Calculated properties

Zr5Mg4 in P63mc
functional: DFT-r2SCAN
weighted surface energy of the Wulff shape: 1.25 J m⁻²
Wulff shape flatness: 1
elongation of the crystal's equilibrium form: 1.02
sphericity of the equilibrium crystal shape: 0.94
ΔEf (5 nm particle): 0.261 eV/atom

FeMgSi2N4 in P21, (10-1) surface plane, slab: large
functional: the study of adsorption in HSE06+D4 (starting from r2SCAN's structures)
energy of adsorption of CO from the D4-corrected HSE06 hybrid functional: -0.84 eV

NaBiS2 in I41/amd
functional: r2SCAN+rVV10
magnetic moment per atom: 0.0 μB/atom

Li2LaOs2O7 in Cmc21
functional: DFT-r2SCAN
magnetic moment per atom: 0.0 μB/atom

ZnDyCsSe3 in Cmcm, (110) surface plane
functional: r2SCAN+rVV10
γ_surf: 0.6 J m⁻²

HP2O3 in P1, (001) surface plane, alternative termination
functional: DFT-r2SCAN
γ_surf: 0.0 J m⁻²

Sn4Ba9O17 in I-4, (110) surface plane, alternative termination
functional: DFT-r2SCAN
remark: may be polar
γ_surf: 0.9 J m⁻²

Zr9In3N10 in P-3m1
functional: DFT-r2SCAN
magnetic moment per atom: 0.0 μB/atom

Hg2MgSe3 in Imm2
functional: r2SCAN+rVV10
E_form: -0.6 eV/atom

SnNiO3 in Ibca
functional: DFT-HSE06
volume per atom: 11 Å³ per atom

Sr5O4Te in Cmmm
functional: DFT-r2SCAN
volume per atom: 22 Å³ per atom

delta-Ni3Nb
functional: DFT-r2SCAN
shear modulus of elasticity: 84 GPa
Young's modulus E: 225 GPa

Pa3Si in P63/mmc
functional: DFT-r2SCAN
D_calc: 13.74 g/cm3
signed distance to the hull of all other phases (positive above): 121 meV/atom
atomisation energy per atom: 6.15 eV/atom
electronic DOS g(EF): 1.94 per eV per atom

NaBa2(O2)3 in P42/mnm
functional: DFT-r2SCAN
remark: the magnetic order is undecided
magnetic moment per atom: 0.1 μB/atom

Tl3KCl4 in Im-3m, S on the Cl site
functional: the study of a defect in HSE06 (with r2SCAN+rVV10's lattice and size correction)
HSE06 donor charge transition level below the conduction band minimum: 2.11 eV
HSE06 defect acceptor level above the VBM: 0.75 eV
HSE06 depth of the defect's deepest level from the nearer band edge: 0.75 eV

Zr7Zn2N10 in C2/m
functional: DFT-r2SCAN
volume per atom: 14 Å³ per atom

PdCl2 in Pnnm
functional: DFT-HSE06
volume per atom: 32 Å³ per atom

zincblende MgTe
functional: r2SCAN+rVV10
D_calc: 3.78 g/cm3
signed distance to the hull of all other phases (positive above): -492 meV/atom
atomisation energy per atom: 3.19 eV/atom
measured: MgTe (phase not stated): cohesive energy = 571 kJ/mol (heats of formation); MgTe (wurtzite, P63mc): density = 3.85 g/cm³

Pb2As2O7 in Imma
functional: G0W0 with spin-orbit coupling
calculated E_gap: 2.4 eV

Ir2CoMo in Cmcm, (010) surface plane
functional: RPBE
DFT-RPBE adsorption energy E_ads of H: -0.57 eV
OH adsorption energy (RPBE): -0.11 eV
ΔE_H* − ΔE_OH* from RPBE: -0.46 eV

Pt4Tm in Imma
functional: DFT-r2SCAN
E_form: -0.9 eV/atom

HoOCl in P4/nmm
functional: DFT-HSE06
remark: without spin-orbit coupling
minimum vertical separation between the two lowest conduction bands near the CBM (HSE06, up to 5 eV): 0.15 eV

GdIn7Se19S in P21
functional: DFT-r2SCAN
volume per atom: 30 Å³ per atom

Zr2RhCuGe2 in I-42d
functional: a learned potential, on a structure that the potential relaxed and DFT didn't
volume of the MLFF-optimized structure without DFT optimization: 17.99 Å³ per atom
MLIP formation energy (MLIP-relaxed structure, no DFT relaxation): -0.668 eV/atom
MLIP energy above competing phases (MLIP-relaxed structure, no DFT relaxation): 161 meV/atom